Calculated properties

With r2SCAN meta-GGA, we obtain for Ba2TaMoO6 [Cmmm] a density ρ of 7.82 g/cm^3, an energy relative to competing phases of 14 meV per atom and a cohesive energy Ec of 6.44 eV atom⁻¹.
Calculations on cotunnite-type lead dibromide [Pnma] with r²SCAN+rVV10 yield a relative Pb(s) contribution to the VB-edge states of 7 %.